## CoZn (space group P4/mmm), (201) surface
r²SCAN results
electron work function: 4.49 eV

## CaAl2Se4 (space group R-3m)
r²SCAN results
remark: the crystal is unstable
reaction energy for release of solid selenium: 1.51 eV per Se atom

## Mn<sub>3</sub>O<sub>4</sub> (space group No. 141), transition: Néel
HSE06 fit to orders results
Curie-Weiss temperature from HSE06 energy mapping: -332 K
lab value: Curie-Weiss temperature -230 K (tetragonal spinel, from susceptibility at 80-340 K, magnetic susceptibility)

## Co<sub>6</sub>RhPt (space group No. 187)
r²SCAN results
modulus of rigidity (G): 83 GPa
Young modulus: 222 GPa